L10 CoPt in P4/mmm, (101) surface, 13.1 Å film / GGA-PBE / surface formation energy: 1.7 J/m^2